Calculated properties

1. Np2MnIr3 in R-3m, 193Ir Mössbauer spectrum: DFT (r2SCAN) quadrupole splitting (Ir) -3.68 mm/s, field gradient Vzz (Ir) -23.1 ×10²¹ V/m², field gradient's asymmetry (Ir) 0.47
2. interface of Al0.5625Ga0.4375As0.3125Sb0.6875 with In0.1875Al0.3125Ga0.5Sb on a (001) InAs substrate: HSE06 + spin-orbit coupling electron barrier from the first layer into the second -0.001 eV
3. CaMgPtGa in Cmc2_1: DFT (r2SCAN) field gradient Vzz (Pt) 24.6 ×10²¹ V/m², field gradient's asymmetry (Pt) 0.16
4. Ag8AuZn2 in C2/m: DFT (r2SCAN) field gradient Vzz (Au) -7.21 ×10²¹ V/m², field gradient's asymmetry (Au) 0.26, quadrupole coupling size (Au) 95.4 MHz, highest NQR line (Au) 48.2 MHz
5. β-Y2Si2O7, O_i: r2SCAN with HSE06 band edges (remark: further charges may be stable) transition level above valence band (+2/0) 1.55 eV, transition level below conduction band (+2/0) 5.04 eV, transition level above valence band (0/-2) 2.68 eV, transition level below conduction band (0/-2) 3.92 eV
6. Y3Au2In4 in C2/m, gold-197 Mössbauer spectra: DFT (r2SCAN) quadrupole splitting (Au) 3.20 mm/s, field gradient Vzz (Au) 29.8 ×10²¹ V/m², field gradient's asymmetry (Au) 0.29
7. wurtzite GeSi in P63mc: DFT (r2SCAN) (remark: signs depend on the cell's orientation) electrons' part of the Pockels coefficient (r33) 0.00 pm/V, electrons' part of the Pockels coefficient (r13) -0.06 pm/V, electrons' part of the Pockels coefficient (r51) -0.05 pm/V
8. PtAgAu in P3m1: DFT (r2SCAN) field gradient Vzz (Pt) -2.60 ×10²¹ V/m², field gradient's asymmetry (Pt) 0.00, field gradient Vzz (Au) 1.26 ×10²¹ V/m², field gradient's asymmetry (Au) 0.00